Computed values

pristine NiSi(010) in the Pnma setting with b as the smallest lattice parameter, surface Ni atom (bonded to 4 Si, and to C and Ga of the adsorbate; 0.5 Å above the adsorbate-free surface's top heavy atom) beside intact adsorbed GaMe3, coverage 0.89 per nm² / RPBE ΔSCF on r²SCAN+rVV10 geometries (remark: its lab check passed, but had no case like this; the thin slab distorts; the surface is metastable, as it has a lower form; at best metastable, as a reacted form is lower) / Ni 2p3/2 core-level shift with respect to the substrate line: -0.66 eV